Crystal; Space group; Case; experiment; Theory; Result
(010) orthorhombic TaGeSi surface; Fdd2; film thickness 6.5 Å; -; DFT-PBE; vacuum work function 4.44 eV
cubic gallium(III) phosphide; -; -; longitudinal speed of sound 6.32 km/s (298 K), transverse speed of sound 3.75 km/s, Debye temperature 446 K (300 K); DFT-PBE; "vL (polycrystal) 6.053 km/s; transverse wave speed cT in a polycrystalline solid 3.601 km/s; Debye temperature from elastic constants 431.4 K"
chalcopyrite ZGP; I-42d; -; -; MACE-MPA-0 (machine-learned potential); elastic modulus C44 43.93 GPa
WMo3Se8; Pmm2; Nb substituting for Mo (site 1 of 3), 1 in 6; -; DFT (LDA); "theoretical largest spacing between adjacent energy levels near the Fermi level 0.691 eV; theoretical HOMO-LUMO energy gap ΔEHL 0.000 eV"